We ran HSE12 on Hf₃Ta₂S₃Se₇ (P3m1) and found that its DOS within ~0.4 eV of E_F is 0.242 states/eV per atom.
When an Y substitutional on Hf in Hf₂ZrNi (P4/mmm) (1/16 substitution) is calculated with r2SCAN+SOC, the DOS within ~0.4 eV of E_F is 0.950 states/eV per atom.
We ran r2SCAN+SOC on a La substitutional on Nb in L12 NbRu₃ (1/8 substitution) and found that its DOS within ~0.4 eV of E_F is 1.091 states/eV per atom.
We ran HSE06 hybrid DFT on a Mn substitutional on Cu in LuCuAs₂ (P4/nmm) (1/8 substitution) and found that its DOS within ~0.4 eV of E_F is 0.137 states/eV per atom, its near-E_F spin polarization is 5.44 %, its total magnetic moment per cell is 4.646 μB and its maximum site-projected spin moment is 4.214 μB.
When a Lu substitutional on Au (next to 10 Au and 2 Sn) in ζ′-Au₅Sn (1/20 substitution) is calculated with DFT (PBEsol), the DOS within ~0.4 eV of E_F is 0.320 states/eV per atom.
When WNiIrCo (Ama2) is calculated with AM05, the DOS within ~0.4 eV of E_F is 0.891 states/eV per atom, the near-E_F spin polarization is -6.38 % and the maximum site-projected spin moment is 0.233 μB.
We ran AM05 on a neutral Nb-site vacancy (site 2 of 3) in Ti₄Nb₃ (P2₁/m) (28-atom simulation cell) and found that its DOS within ~0.4 eV of E_F is 1.508 states/eV per atom.
When Hf₄NbCN₄ (R3m) is calculated with DFT (PBEsol) (remark: doubtful: it relaxed to a cell whose proportions differ from the given one's by over 8%), the DOS within ~0.4 eV of E_F is 0.320 states/eV per atom.
When a Hf substitutional on La in La₂IrIn₈ (Cmmm) (1/6 substitution) is calculated with HSE06 hybrid DFT, the DOS within ~0.4 eV of E_F is 0.325 states/eV per atom.
When a neutral Co-site vacancy in Co₃Cu₃Te₈ (R3̄m) (28-atom simulation cell) is calculated with HSE06 hybrid DFT, the DOS within ~0.4 eV of E_F is 0.360 states/eV per atom.
When La₃ZnIn₂ (P3̄m1) is calculated with N12, the DOS within ~0.4 eV of E_F is 0.968 states/eV per atom.
We ran DFT (PBEsol) on a neutral Zr-site vacancy in Zr₃PdNiCuAl₃ (P6̄) (27-atom simulation cell) and found that its DOS within ~0.4 eV of E_F is 0.696 states/eV per atom.
When a neutral Cu-site vacancy (site 1 of 2) in Cu₃SbTe₄ (I4̄2m) (40-atom simulation cell) is calculated with HSE06 hybrid DFT, the DOS within ~0.4 eV of E_F is 0.212 states/eV per atom.
We ran DFT (PBEsol) on CaFe₂Ni₃ (P6/mmm) and found that its DOS within ~0.4 eV of E_F is 0.806 states/eV per atom, its near-E_F spin polarization is -58.60 % and its maximum site-projected spin moment is 2.703 μB.
We ran r2SCAN meta-GGA on MoNi₄ (I4/m) and found that its DOS within ~0.4 eV of E_F is 1.037 states/eV per atom, its Voigt–Reuss–Hill shear modulus is 97.56 GPa, its E_VRH is 258.9 GPa, its elastic constant C11 is 348.8 GPa, its elastic constant C12 is 185.6 GPa and its elastic constant C13 is 210.8 GPa. Measurements on Ni0.8Mo0.2 (alloy, Fm-3m) find a Young's modulus of 189 GPa (film, electrodeposited, 29 wt% Mo, about 6 nm grains, nanoindentation).
We ran BLYP on Mg₄Bi₃ (I4̄3d) and found that its DOS within ~0.4 eV of E_F is 0.514 states/eV per atom.
We ran r2SCAN meta-GGA on a Ge substitutional on Ga in TaCuGa₂ (P4/mmm) (1/16 substitution) and found that its DOS within ~0.4 eV of E_F is 0.238 states/eV per atom.
When a neutral Al-site vacancy (12-fold site) in Ca₂Ga₂Al₅ (P4/mmm) (36-atom simulation cell) is calculated with HSE06 hybrid DFT, the DOS within ~0.4 eV of E_F is 0.279 states/eV per atom.
When Ta₂Fe₇NiRh₂ (Cmm2) (close dopant pair) is calculated with r2SCAN meta-GGA, the DOS within ~0.4 eV of E_F is 0.807 states/eV per atom, the near-E_F spin polarization is -44.47 %, the total magnetic moment per cell is 35.48 μB and the maximum site-projected spin moment is 2.743 μB.
We ran r2SCAN meta-GGA on a neutral Ca-site vacancy in Ca₆LaTe₈ (I4/mmm) (30-atom simulation cell) and found that its DOS within ~0.4 eV of E_F is 0.640 states/eV per atom.
We ran DFT-LDA on Mg₂PdNi (P4/mmm) and found that its DOS within ~0.4 eV of E_F is 0.365 states/eV per atom.
We ran HSE06 hybrid DFT on SrMo₁₅ (R3̄m) (close dopant pair) and found that its DOS within ~0.4 eV of E_F is 0.477 states/eV per atom.
When an In substitutional on Mo in β-MoB₂ (25% In-doped) is calculated with DFT (PBEsol), the DOS within ~0.4 eV of E_F is 0.277 states/eV per atom.
When a neutral In-on-Ca antisite in Ca₂Au₃InAl₄ (P4̄m2) (30-atom simulation cell) is calculated with DFT (PBEsol), the DOS within ~0.4 eV of E_F is 0.414 states/eV per atom.
We ran DFT (PBEsol) on S substituting for As (next to 1 Al and 3 Ga) in Ga2Al2N3As (P1) (1 in 4) and found that its DOS within ~0.4 eV of E_F is 0.104 states/eV per atom.
When a neutral Ag-on-Mg antisite (site 2 of 3) in Mg5LaAg4 (P4/mmm) (40-atom cell) is calculated with DFT-LDA, the DOS within ~0.4 eV of E_F is 0.420 states/eV per atom.
When A15 Mo₃Ge is calculated with GAM, the DOS within ~0.4 eV of E_F is 0.522 states/eV per atom.
We ran DFT (PBEsol) on a neutral Lu-on-Ir antisite in Lu₂Ir₂O₇ (Fd3̄m) (44-atom simulation cell) and found that its DOS within ~0.4 eV of E_F is 0.431 states/eV per atom.
When BaSrMgZnN (Pmmm) is calculated with r2SCAN meta-GGA, the DOS within ~0.4 eV of E_F is 0.642 states/eV per atom.
When Ge substituting for Sn (4-fold site) in BaIr2Sn2 (Cmme) (1 in 12) is calculated with r2SCAN-L, the DOS within ~0.4 eV of E_F is 0.584 states/eV per atom.
We ran r2SCAN meta-GGA on Zn₃Cd₂S₃Se₂ (Immm) and found that its DOS within ~0.4 eV of E_F is 0.138 states/eV per atom.
We ran OFR2 on B2 PdCu (Pm-3m) and found that its DOS within ~0.4 eV of E_F is 1.145 states/eV per atom.